Simulation summary

Formula & Symmetry & Theory & Average volume per atom [Å³/atom] \\
\hline
LiLaCoAl$_2$ & P4/mmm & SevenNet-l3i5 (machine-learned potential) & 19.0 \\
ZrSn2Se6 & R-3 & LDA & 24.6 \\